RPA@r2SCAN predicts that NiIrZrMg (F-43m) has a formation energy of -0.6 eV per atom. SCAN+rVV10 gives NbAlBa2O6 (P4/mmm) a formation energy of -3.3 eV per atom. DFT (r2SCAN) gives Ni6Ge2Si (P-6) a formation energy of -0.3 eV per atom. RPA@r2SCAN predicts that CuMoTiHf (P4mm) has a formation energy of -0.1 eV per atom. optPBE-vdW predicts that MnCoO3 (R-3) has a formation energy of -1.6 eV per atom. DFT (PBEsol) gives MgZnSiS4 (Imma) a formation energy of -0.8 eV per atom. vdW-DF-C09 gives AlYO3 (P21/m) (remark: doubtful: it includes the strain energy of another functional's geometry) a formation energy of -3.5 eV per atom. Measurements on AlYO3 (perovskite, Pnma) find a formation enthalpy of -1813.4 kJ/mol (298 K). DFT (PBEsol) predicts that Mo2ZrHfN4 (P2/m) has a formation energy of -1.1 eV per atom. DFT (PBEsol) gives AgPtMg2 (Pmmm) a formation energy of -0.5 eV per atom. hybrid DFT (HSE06) predicts that CuKF2 (I-42d) has a formation energy of -1.9 eV per atom. vdW-DF2 predicts that PtFe2 (Cmmm) has a formation energy of -0.1 eV per atom. WC gives Pt3KCsSe4 (Fmm2) a formation energy of -0.7 eV per atom.